gaseous Mo(CH3O)(OH)Br2
functional: PBE0-D3(BJ)//ωB97X-D3(BJ)
remark: the singlet is spin-contaminated, so the true gap may be twice this
energy of the singlet relative to the triplet: 34.8 kJ/mol

gaseous IrF5
functional: PW6B95-D3(BJ)//ωB97X-D3(BJ)
remark: the singlet is spin-contaminated, so the true gap may be twice this; a ground state's spin is unsure; strong spin-orbit coupling is left out
energy of the singlet relative to the triplet: 25.5 kJ/mol

gaseous Mo(acac)2(OH)2, acac: acetylacetonate
functional: PBE0-D3(BJ)//ωB97X-V
remark: the singlet is spin-contaminated, so the true gap may be twice this
energy of the singlet relative to the triplet: 36.1 kJ/mol

gaseous Mo(NH2O)(OH)Br2
functional: ωB97M-V//ωB97X-D3(BJ)
remark: the singlet is spin-contaminated, so the true gap may be twice this
energy of the singlet relative to the triplet: 35.4 kJ/mol

gaseous W(CH3O)(OH)Cl2
functional: PBE0-D3(BJ)//ωB97X-D3(BJ)
remark: strong spin-orbit coupling is left out
energy of the singlet relative to the triplet: 23.2 kJ/mol

gaseous Mo(SiH3O)2Br2
functional: PBE0-D3(BJ)//ωB97X-D3(BJ)
remark: the singlet is spin-contaminated, so the true gap may be twice this
energy of the singlet relative to the triplet: 33.1 kJ/mol

gaseous Mo(CH3O)(OH)F2
functional: ωB97M-V//ωB97X-D3(BJ)
energy of the singlet relative to the triplet: 29.5 kJ/mol

gaseous MoOF2
functional: PW6B95-D3(BJ)//ωB97X-D3(BJ)
remark: the singlet is spin-contaminated, so the true gap may be twice this
energy of the singlet relative to the triplet: 25.1 kJ/mol

gaseous Ni(CH3O)(acac), acac: acetylacetonate
functional: PW6B95-D3(BJ)//ωB97X-D3(BJ)
remark: the singlet is spin-contaminated, so the true gap may be twice this
energy of the singlet relative to the triplet: 30.4 kJ/mol

gaseous W(SiH3O)(OH)Cl2
functional: ωB97M-V//ωB97X-D3(BJ)
remark: strong spin-orbit coupling is left out
energy of the singlet relative to the triplet: 19.5 kJ/mol

gaseous MoBr3I
functional: r²SCAN-D4//ωB97X-D3(BJ)
remark: the singlet is spin-contaminated, so the true gap may be twice this
energy of the singlet relative to the triplet: 40.9 kJ/mol

gaseous Mo(C2H5)Cl3
functional: r²SCAN-D4//ωB97X-D3(BJ)
remark: the singlet is spin-contaminated, so the true gap may be twice this
energy of the singlet relative to the triplet: 52.5 kJ/mol

gaseous NiHCp
functional: PBE0-D3(BJ)//ωB97X-D3(BJ)
remark: the singlet is spin-contaminated, so the true gap may be twice this
energy of the singlet relative to the triplet: 36.5 kJ/mol

gaseous Ru(OH)2F4
functional: PBE0-D3(BJ)//ωB97X-D3(BJ)
remark: the singlet is spin-contaminated, so the true gap may be twice this; spin-contaminated
energy of the singlet relative to the triplet: 14.2 kJ/mol

gaseous Rh(SiH2Cl)Cl2
functional: ωB97M-V//ωB97X-D3(BJ)
energy of the singlet relative to the triplet: 5.0 kJ/mol

gaseous Mo(SiH3O)2F2
functional: ωB97M-V//ωB97X-D3(BJ)
energy of the singlet relative to the triplet: 35.3 kJ/mol

gaseous Ni(acac)Cl, acac: acetylacetonate
functional: PBE0-D3(BJ)//ωB97X-D3(BJ)
remark: the singlet is spin-contaminated, so the true gap may be twice this
energy of the singlet relative to the triplet: 38.5 kJ/mol

gaseous Ni(HCOO)Cl
functional: r²SCAN-D4//ωB97X-D3(BJ)
remark: the singlet is spin-contaminated, so the true gap may be twice this
energy of the singlet relative to the triplet: 43.2 kJ/mol